harmonic transition-state theory on optB88-vdW//rev-vdW-DF2 run on dissociation of adsorbed BH2F into adsorbed BHF and H on Rh(211) (remark: the same calculation in rev-vdW-DF2 missed its lab check on barriers; further bonds break past the saddle) finished: log10 of the forward rate constant in s⁻¹ (200 °C) = 9.4, log10 of the forward rate constant in s⁻¹ (300 °C) = 10.2, log10 of the forward rate constant in s⁻¹ (400 °C) = 10.9, log10 of the reaction probability per collision from the gas (300 °C) = 0.0
harmonic transition-state theory on r2SCAN+rVV10//rev-vdW-DF2 run on cyclo[CCCH(O)CHCHCH](ads) → CCHCHCHCH(C)O(ads) on Ru(10-11) (remark: the same calculation in rev-vdW-DF2 missed its lab check on barriers) finished: log10 of the forward rate constant in s⁻¹ (200 °C) = 2.8, log10 of the forward rate constant in s⁻¹ (300 °C) = 4.7, log10 of the forward rate constant in s⁻¹ (400 °C) = 6.0, log10 of the backward rate constant in s⁻¹ (300 °C) = 0.8
harmonic transition-state theory on RPBE//rev-vdW-DF2 run on Ir(CH2CHCH2)* dissociation into Ir* and CH2CHCH2* on Si-terminated IrSi(011) (b < a < c setting) (remark: the surface itself rearranges; the barrier may be far too high, as the path may not begin at the reactant's lowest pose) finished: log10 of the forward rate constant in s⁻¹ (200 °C) = -2.2, log10 of the forward rate constant in s⁻¹ (300 °C) = 0.5, log10 of the forward rate constant in s⁻¹ (400 °C) = 2.4, log10 of the backward rate constant in s⁻¹ (300 °C, per site at unit coverages) = 9.3
harmonic transition-state theory on optB88-vdW//rev-vdW-DF2 run on the reaction CH3C(CH)NC(CH3)(O)O* → CH3C(CH)NC(CH3)O* + O* on Cu(111) (remark: the same calculation in rev-vdW-DF2 missed its lab check on barriers) finished: log10 of the forward rate constant in s⁻¹ (200 °C) = 11.3, log10 of the forward rate constant in s⁻¹ (300 °C) = 11.6, log10 of the forward rate constant in s⁻¹ (400 °C) = 11.8, log10 of the backward rate constant in s⁻¹ (300 °C, per site at unit coverages) = 4.7
harmonic transition-state theory on optB88-vdW//rev-vdW-DF2 run on the reaction CCHCH2CCCHCHC* → CCH2CHC* + CCHCHC* on Ir(111) (remark: the same calculation in rev-vdW-DF2 missed its lab check on barriers) finished: log10 of the forward rate constant in s⁻¹ (200 °C) = -3.0, log10 of the forward rate constant in s⁻¹ (300 °C) = -0.1, log10 of the forward rate constant in s⁻¹ (400 °C) = 1.9, log10 of the backward rate constant in s⁻¹ (300 °C, per site at unit coverages) = 0.8
harmonic transition-state theory on optB88-vdW//rev-vdW-DF2 run on the reaction SiH3CH3* → SiH2CH3* + H* on Ni/Si-terminated NiSi(111) (remark: the same calculation in rev-vdW-DF2 missed its lab check on barriers) finished: log10 of the forward rate constant in s⁻¹ (200 °C) = 8.8, log10 of the forward rate constant in s⁻¹ (300 °C) = 9.3, log10 of the forward rate constant in s⁻¹ (400 °C) = 9.6, log10 of the backward rate constant in s⁻¹ (300 °C, per site at unit coverages) = -0.1, log10 of the reaction probability per collision from the gas (300 °C) = -2.1
harmonic transition-state theory on RPBE//rev-vdW-DF2 run on the reaction NH* → H* + N* on Al-terminated Al3Ta(110) finished: log10 of the forward rate constant in s⁻¹ (200 °C) = -3.1, log10 of the forward rate constant in s⁻¹ (300 °C) = -0.2, log10 of the forward rate constant in s⁻¹ (400 °C) = 1.8, log10 of the backward rate constant in s⁻¹ (300 °C, per site at unit coverages) = 7.3
harmonic transition-state theory on RPBE//rev-vdW-DF2 run on the reaction HiPr-amd* → iPr-amd* + H* on Co/Si-terminated CoSi(100), HiPr-amd: N,N'-diisopropylacetamidine, iPr-amd: N,N'-diisopropylacetamidinate (remark: the reactant is unbound in this method, so this means little) finished: log10 of the forward rate constant in s⁻¹ (200 °C) = 10.4, log10 of the forward rate constant in s⁻¹ (300 °C) = 11.0, log10 of the forward rate constant in s⁻¹ (400 °C) = 11.5
harmonic transition-state theory on RPBE//rev-vdW-DF2 run on reaction HCOOH* + O* → HCOO* + OH* on the Mo(110) surface finished: log10 of the forward rate constant in s⁻¹ (200 °C, per site at unit coverages) = 10.3, log10 of the forward rate constant in s⁻¹ (300 °C, per site at unit coverages) = 10.7, log10 of the forward rate constant in s⁻¹ (400 °C, per site at unit coverages) = 11.0, log10 of the backward rate constant in s⁻¹ (300 °C, per site at unit coverages) = 10.9
harmonic transition-state theory on optB88-vdW//rev-vdW-DF2 run on CH3CH2CH2C* → CH3CH2CHC* + H* on the Al-terminated θ-CuAl2(001) surface (remark: the same calculation in rev-vdW-DF2 missed its lab check on barriers; the surface itself rearranges) finished: log10 of the forward rate constant in s⁻¹ (200 °C) = 2.7, log10 of the forward rate constant in s⁻¹ (300 °C) = 4.6, log10 of the forward rate constant in s⁻¹ (400 °C) = 5.9, log10 of the backward rate constant in s⁻¹ (300 °C, per site at unit coverages) = 8.1
harmonic transition-state theory on optB88-vdW//rev-vdW-DF2 run on the reaction SiHCl* → SiH* + Cl* on Si-terminated C54-TiSi2(111) (remark: the same calculation in rev-vdW-DF2 missed its lab check on barriers; no saddle, as the path falls straight to the products) finished: log10 of the forward rate constant in s⁻¹ (200 °C) = 6.4, log10 of the forward rate constant in s⁻¹ (300 °C) = 7.4, log10 of the forward rate constant in s⁻¹ (400 °C) = 8.1, log10 of the backward rate constant in s⁻¹ (300 °C, per site at unit coverages) = 9.7
harmonic transition-state theory on RPBE//rev-vdW-DF2 run on the reaction Ti(N(CH3)2)N* → TiN* + N(CH3)2* on N/Ti-terminated TiN(100) finished: log10 of the forward rate constant in s⁻¹ (200 °C) = -6.5, log10 of the forward rate constant in s⁻¹ (300 °C) = -3.1, log10 of the forward rate constant in s⁻¹ (400 °C) = -0.7, log10 of the backward rate constant in s⁻¹ (300 °C, per site at unit coverages) = 5.0
harmonic transition-state theory on r2SCAN+rVV10//rev-vdW-DF2 run on abstraction of one CH3CH(CH2)CH3 ligand from Al(CH3CH(CH2)CH3)3Cl* by Ir(CO)3* to yield Al(CH3CH(CH2)CH3)2Cl* and Ir(CH3CH(CH2)CH3)(CO)3* on Al/Ir-terminated IrAl(110) (remark: the same calculation in rev-vdW-DF2 missed its lab check on barriers; a bond is so stretched that an adsorbate may be little more than its pieces; the barrier may be far too high, as the path may not begin at the reactant's lowest pose; the path may not begin at the reactant's pose) finished: log10 of the forward rate constant in s⁻¹ (200 °C, per site at unit coverages) = -4.5, log10 of the forward rate constant in s⁻¹ (300 °C, per site at unit coverages) = -1.7, log10 of the forward rate constant in s⁻¹ (400 °C, per site at unit coverages) = 0.3
harmonic transition-state theory on RPBE//rev-vdW-DF2 run on the reaction AlHF* → AlH* + F* on Al/Co-terminated CoAl(110) finished: log10 of the forward rate constant in s⁻¹ (200 °C) = -4.7, log10 of the forward rate constant in s⁻¹ (300 °C) = -1.7, log10 of the forward rate constant in s⁻¹ (400 °C) = 0.4, log10 of the backward rate constant in s⁻¹ (300 °C, per site at unit coverages) = 12.1
harmonic transition-state theory on optB88-vdW//rev-vdW-DF2 run on the reaction NH3* + F* → NH2* + HF* on Al/Ni-terminated NiAl(110) (remark: the same calculation in rev-vdW-DF2 missed its lab check on barriers) finished: log10 of the forward rate constant in s⁻¹ (200 °C, per site at unit coverages) = -2.6, log10 of the forward rate constant in s⁻¹ (300 °C, per site at unit coverages) = -0.2, log10 of the forward rate constant in s⁻¹ (400 °C, per site at unit coverages) = 1.5, log10 of the backward rate constant in s⁻¹ (300 °C, per site at unit coverages) = 10.2
harmonic transition-state theory on r2SCAN+rVV10//rev-vdW-DF2 run on decomposition of surface-bound SiN to N* and Si* on Si-terminated Mo3Si (110) (remark: the same calculation in rev-vdW-DF2 missed its lab check on barriers) finished: log10 of the forward rate constant in s⁻¹ (200 °C) = 3.8, log10 of the forward rate constant in s⁻¹ (300 °C) = 5.3, log10 of the forward rate constant in s⁻¹ (400 °C) = 6.5, log10 of the backward rate constant in s⁻¹ (300 °C, per site at unit coverages) = 8.9